First-principles data

Formula  Symmetry  Case  Theory  Remark  top zone-centre optical mode [cm^-1]
tin silicide (SnSi7)  Pm  +1.5% biaxial strain in the (100) plane  GFN1-xTB (tight binding)  without LO-TO splitting  452